First-principles data

r2SCAN+rVV10 with HSE06 band edges run on CaLaAgTe3 [P21/m], Zr on the La site (Zr_{La}), growth conditions giving the lowest defect formation energy finished: formation energy E_f of the defect with charge +1 for a Fermi level at the top of the valence band = 0.52 eV, formation energy E_f of the defect with charge 0 for a Fermi level at the top of the valence band = 1.55 eV, formation energy E_f of the defect with charge -1 for a Fermi level at the top of the valence band = 3.00 eV
r2SCAN run on Ca2LaAg2Al7 [R-3m], (10-11) face, outermost layer Ag, subsurface 2 Al finished: work function φ = 4.24 eV
HSE06 run on ZnB4O7 [Cmcm], (010) surface, ending in O over 2 B (out of B2O4), Zn, 4 O (out of B2O4) and 2 O, from the bulk band edges finished: valence band maximum below the vacuum level = 7.65 eV
r2SCAN run on AgMgO2 [Cmmm], (1 3 0) face, outermost layer a half-occupied layer of AgMg, subsurface O finished: vertical relaxation of surface magnesium (negative towards the centre of the slab) = -0.67 Å, vertical relaxation of surface silver (negative towards the centre of the slab) = -0.35 Å
r2SCAN with HSE06 band edges run on Sr6TiO8 [Fm-3m], vacancy on the Sr sublattice (V_{Sr}), growth conditions giving the lowest defect formation energy finished: formation energy E_f of the defect with charge +1 for a Fermi level at the top of the valence band = 2.30 eV, formation energy E_f of the defect with charge -1 for a Fermi level at the top of the valence band = 3.74 eV, formation energy E_f of the defect with charge -2 for a Fermi level at the top of the valence band = 5.09 eV
r2SCAN run on LuNi2Si2 [I4/mmm], (0 0 1) face, outermost layer Lu, subsurface Si and, on the other side, outermost layer Si, subsurface 2 Ni finished: mean specific surface energy = 1.99 J/m^2, average tensile surface stress (τ11 + τ22)/2 = 0.2 N/m
r2SCAN with HSE06 band edges run on hexagonal La2O3, Au interstitial defect (Au_{i}) (remark: further charges may be stable) finished: (+2/+1) defect level above the top of the valence band = 1.62 eV, (+2/+1) defect level below the bottom of the conduction band = 3.67 eV, (+1/−1) defect level above the top of the valence band = 3.16 eV, (+1/−1) defect level below the bottom of the conduction band = 2.13 eV
r2SCAN+rVV10 run on SrMnSb2 [P4/nmm], (001) surface, ending in half a plane of Sb over Sr finished: on-site magnetic moment μ of the outermost Mn atoms = 4.05 Bohr magnetons
r2SCAN run on Ba2TaO3N [Cmcm], (1 0 0) face, outermost layer BaO, subsurface TaON, from the bulk band edges finished: valence band maximum below the vacuum level = 2.29 eV
PBE0 run on monoclinic ZrO2 [P21/c], Al on Zr's site next to Ca on Zr's site finished: binding energy of the complex for (Al_{Zr}-Ca_{Zr})′′′ from Al_{Zr}′ + Ca_{Zr}′′ (positive = bound) = 0.02 eV
r2SCAN+rVV10 run on BaCaPdAl [R3m] finished: minimum Pd–Al interatomic distance = 2.50 Å, minimum Ca–Pd interatomic distance = 3.13 Å, minimum Ba–Al interatomic distance = 3.47 Å
HSE06 run on CoTa2F12 [P-1] finished: calculated monolayer bandgap Eg = 5.09 eV
HSE06 run on α-MgAgSb, Li on the Mg site (Li_{Mg}) finished: acceptor ionization energy (0/−1) = 0.00 eV, (0/−1) defect level below the bottom of the conduction band = 0.30 eV
r2SCAN run on Sr3Ga2O6 [I4/mmm], (103) surface, ending in 2 O over Ga and Sr, from the bulk band edges finished: electron affinity (EA) = 3.10 eV
HSE06 run on tetragonal SrTiO3 [I4/mcm], Mg on Ti's site (remark: sensitive to the host's soft mode; the perfect host can distort, which the reference lacks) finished: magnetic moment (q = -2) = 0 Bohr magnetons
r2SCAN with HSE06 band edges run on Sr2CaBN3 [P4/mmm], vacancy on the Sr sublattice (V_{Sr}) (remark: further charges may be stable) finished: (−1/−2) defect level above the top of the valence band = 0.25 eV, (−1/−2) defect level below the bottom of the conduction band = 1.45 eV
r2SCAN+rVV10 with HSE06 band edges run on α-SnO [P4/nmm], O vacancy, in the growth that favours it most (remark: further charges may be stable) finished: midgap formation energy = 1.43 eV
r2SCAN with HSE06 band edges run on TeO2 [Fdd2], S on the O site (S_{O}), growth conditions giving the lowest defect formation energy (remark: further charges may be stable) finished: midgap formation energy = 2.15 eV
HSE06 run on CuInW2O8 [C2/c], Cu on In's site (remark: further charges may be stable) finished: (−1/−2) defect level above the top of the valence band = 0.90 eV, (−1/−2) defect level below the bottom of the conduction band = 0.78 eV
DD-RSH-CAM run on C [Fd-3m], interstitial Cr finished: (+2/+1) defect level above the top of the valence band = 0.46 eV, (+2/+1) defect level below the bottom of the conduction band = 5.11 eV, (+1/0) defect level above the top of the valence band = 1.63 eV, donor ionization energy (+1/0) = 3.95 eV, acceptor ionization energy (0/−1) = 3.89 eV, (0/−1) defect level below the bottom of the conduction band = 1.69 eV
r2SCAN+rVV10 run on BSeF [P3m1] finished: lattice strain on going from bulk to free-standing monolayer = 0.3 %, repeat distance per layer in the bulk = 5.10 Å, minimum interlayer atom–atom distance = 3.41 Å
HSE06 run on InP, C–C defect pair (C_{P}–C_{P}) (remark: the host may rearrange around C_P–C_P(0)) finished: binding energy of the complex for neutral defects (positive = bound) = 1.19 eV
r2SCAN run on Si, Al–S defect pair (Al_{Si}–S_{Si}) finished: binding energy of the complex for (Al_{Si}-S_{Si})^• from Al_{Si}′ + S_{Si}^•• (positive = bound) = 1.59 eV, binding energy of the complex for (Al_{Si}-S_{Si})^× from Al_{Si}′ + S_{Si}^• (positive = bound) = 1.22 eV
r2SCAN run on CsCl-type RhBe, (1 0 0) face, outermost layer Be, subsurface Rh finished: work function φ = 4.09 eV
r2SCAN run on Ba3Sn2 [P43212], self-trapped hole (remark: no self-trapped carrier was found) finished: polaron binding energy = 0.00 eV
r2SCAN with HSE06 band edges run on ZnSnP14 [Pnma], Si on the P site (Si_{P}), 8d site (0.02, 0.58, 0.85) finished: E_ZPL (electron capture, initial charge 0) = 1.29 eV, relaxation energy for electron capture in charge state 0 = 0.47 eV, mean phonon energy Eph for capture of an electron by the 0 charge state = 25 meV, lower bound on the Huang–Rhys factor S for electron capture in charge state 0 = 18.8, classical barrier for nonradiative electron capture in the 0 charge state = 0.35 eV, vertical emission energy for radiative electron capture by the 0 state = 0.82 eV
DD-RSH-CAM run on Li2(OH)I [Pnma], H interstitial (H_{i}) finished: (+1/−1) defect level above the top of the valence band = 4.61 eV, (+1/−1) defect level below the bottom of the conduction band = 2.72 eV
r2SCAN with HSE06 band edges run on Mg2Si2AsP3 [C2], vacancy on the P sublattice (V_{P}), Wyckoff position 4c at (0.25, 0.26, 0.71) (remark: further charges may be stable) finished: PL FWHM (300 K, hole capture, initial charge 0) = 0.31 eV
r2SCAN with HSE06 band edges run on RbPt2S3 [R-3m], H interstitial defect (H_{i}), growth conditions giving the lowest defect formation energy finished: midgap formation energy = 1.39 eV
r2SCAN run on LaIn2 [Imma], (011) surface, ending in La over In finished: vertical relaxation of surface lanthanum (negative towards the centre of the slab) = -0.13 Å
r2SCAN+rVV10 with HSE06 band edges run on PtOF2 [Pca21], Cl on the F site (Cl_{F}), Wyckoff position 4a at (0.16, 0.73, 0.17), chemical potentials set by the host's decomposition phases finished: formation energy E_f of the defect with charge 0 for a Fermi level at the top of the valence band = 0.91 eV
r2SCAN run on Ca5Al6O14 [Cmc21], neutral O vacancy, site 4a at 0 0.13 0.67, O-rich finished: formation enthalpy = 6.38 eV